1. C15 UAl2, +2.4% uniaxial strain along [001]: PET-OMat-S (machine-learned potential) energy relative to the unstrained cell 6.133 meV/atom, uniaxial stress, positive in tension 4.166 GPa
2. BaSnF6 in #225, -0.8% biaxial strain in the (111) plane: GGA-PBEsol energy relative to the unstrained cell 0.292 meV/atom, mean in-plane stress, positive in tension -0.176 GPa